Simulation summary

Q: What does DFT-PBEsol give for Mg3S2Se (space group P3m1)?
A: The theoretical density is 2.526 g/cm^3, the mean nearest-neighbor separation is 2.465 Å, the lattice parameter along the a axis is 4.088 Å, the unit cell dimension c is 19.63 Å and the average of the 4 shortest interatomic distances from the Mg site is 2.488 Å.

Task: estimate the DFT-PBE result for Zn6MnO8 (space group Fm-3m).
Answer: theoretical density 5.974 g/cm^3, mean nearest-neighbor separation 2.049 Å, lattice parameter along the a axis 8.616 Å and average of the 6 shortest interatomic distances from the Zn site 2.162 Å

Task: estimate the DFT-PBEsol result for Mg3ZnS4 (space group Pm-3m) (-1.5% biaxial strain in the (001) plane).
Answer: theoretical density 3.330 g/cm^3, mean nearest-neighbor separation 2.531 Å, shortest Mg–neighbor distance in the first coordination shell 2.531 Å, longest Mg bond length in the first coordination shell 2.593 Å and strain perpendicular to the (001) plane 0.912 %

Q: What does DFT-PBEsol give for Nb2Ir3Co3 (space group P-4m2)?
A: The theoretical density is 14.77 g/cm^3, the mean nearest-neighbor separation is 2.628 Å, the lattice parameter along the a axis is 3.746 Å, the unit cell dimension c is 7.525 Å and the average of the 12 shortest interatomic distances from the Ir site is 2.660 Å.